According to GGA-PBE, CoNiPd2Ge2Si2 (Pm) has a mean atomic volume of 14.4 Å3/atom.